First-principles data

CaSb2SnO6 (R3, #146), +2.25% [1-100]/[0001] shear strain
functional: rMS-RPBEl
remark: doubtful
ΔE vs. the undeformed cell: 0.119 meV per atom
shear stress: 0.313 GPa

MgAgCl3 (R-3, #148), (0001) plane strained biaxially by +4.5%
functional: HSE06
calculated bandgap energy: 4.6 eV

B2Al2NAsP2 (C2, #5)
functional: RPA@r2SCAN
enthalpy of formation: -0.5 eV/atom

GeSi4C5 (I-4m2, #119)
functional: PBEsol
remark: doubtful
electron effective mass: 0.29 m₀

HgZnS2 (I-42d)
functional: PET-OMAD-S (machine-learned potential)
Voigt–Reuss–Hill shear modulus: 23.85 GPa
Young's modulus E in the Hill approximation: 63.98 GPa
c11: 86.18 GPa
c12: 58.62 GPa
c13: 57.73 GPa
c33: 84.09 GPa

BSi2As (I-42d, #122), +1.5% biaxial strain in (001), no Poisson relaxation
functional: PBEsol
ΔE vs. the undeformed cell: 5.582 meV per atom
average in-plane stress (tensile positive): 3.768 GPa

CsNaS (P63/mmc)
functional: PET-OMAD-S (machine-learned potential)
enthalpy of formation: -1.0 eV/atom

Fr2NbSeCl5 (I4mm), +1.5% uniaxial strain along [001]
functional: r2SCAN+SOC
volume per atom: 34 Å^3/atom